| Compound | Symmetry | Case | Method | Remark | Result |
|---|---|---|---|---|---|
| Al2GaScIn2N6 | Cm, #8 | - | LAK | doubtful: it includes the strain energy of another functional's geometry | formation energy referenced to the Cm phases of InGaAlN3 and InScAlN3 5.904 meV per atom |
| VYO4 | I4_1/amd, #141 | Cd on the Y site, 25% Cd substitution | PBE0 | doubtful | net μ_spin per cell 1 μB |